Computed values

Ba₂Fe₃O₆(O₂) (C2), (31-1) facet by r2SCAN+U (remark: perhaps lowered by a distortion) -> surface energy γ 0.84 J/m²
TiInC (P21/m) by r2SCAN -> magnetic moment 0.00 μ_B/atom
YCo(BO₃)₂ (C2) by r2SCAN+U -> crystallographic density Dx 4.17 g/cm³, formation energy ΔEcp relative to the most competing phases 113 meV atom⁻¹
Cu₅FeSc₆O₁₃ (P3m1) by r2SCAN+U -> spin-spiral energy gain over the lowest collinear state 1.9 meV per magnetic atom, spin-spiral wavelength λ 5 Å, deviation from collinearity of the nearest mutually rotated spins in the spin spiral 60 °, twist rate of the spin spiral 738 ° per nm
Hg₂ZnO₃ (Pc) by r2SCAN+rVV10 -> ΔEf -0.83 eV per atom
Mg₂VO₄ (P2₁/m) by r2SCAN -> cell volume per atom 10.3 Å³ per atom
(01-11)-oriented Sr₂AgHgSnSb surface (P3m1) by r2SCAN+rVV10 -> surface energy γ 0.81 J/m²
RbK2LiGe2Si2 (Pnma) by HSE06 -> calculated energy band gap 2.00 eV
Cr₂Mn₃H₅ (I4/mmm) by r2SCAN -> cell volume per atom 7.1 Å³ per atom
Cr₂MnGe (I-4m2) by r2SCAN -> ΔEf -0.04 eV per atom
ZnBe₂Te₃ (I-4m2) by r2SCAN+rVV10 -> ΔEf -0.47 eV per atom
BaVC (P4/nmm) by r2SCAN -> max. atomic moment 0.28 μB, saturation magnetization 0.00 T, magnitude of the spin polarisation of the Fermi-level density of states 0.00 %, min(E_non-FM) − EFM -35 meV per magnetic atom